Simulation summary

reaction RuCp(CO)2* → Ru(CO)2* + (Cp)* on Ru(0001) / harmonic transition-state theory on optB88-vdW//rev-vdW-DF2 (remark: the same calculation in rev-vdW-DF2 missed its lab check on barriers; a ligand is bound by another atom than usual; a much lower path may exist; DFT didn't follow the whole path) / log₁₀(k_−1/s⁻¹), reverse step, per site with θ = 1 for each reacting adsorbate, T = 300 °C 3.3
reaction Ni(iPr-dad)* → Ni* + iPr-dad* on Ni/Si-terminated NiSi(010) (axes b < a < c), iPr-dad: 1,4-diisopropyl-1,4-diazabutadiene / harmonic transition-state theory on r²SCAN+rVV10//rev-vdW-DF2 (remark: the same calculation in rev-vdW-DF2 missed its lab check on barriers) / log₁₀(k_−1/s⁻¹), reverse step, per site with θ = 1 for each reacting adsorbate, T = 300 °C 6.1